4H-CSi, interstitial C (C_i), 4H polytype, charge 0, spin 1, about Cs symmetry, nucleus: C with 1 C at 1.36 Å and 2 Si at 1.78 Å, part of the defect and with the most spin
functional: HSE06 hybrid DFT
¹³C Fermi contact term a: 18.2 MHz
¹³C anisotropic hyperfine parameter b (A∥ = a + 2b): 26.2 MHz
net spin within the atom's Voronoi cell: 0.667 electrons
PAW-sphere s spin population of the atom: 0.017 electrons
local p-channel spin population (PAW-sphere projection): 0.350 electrons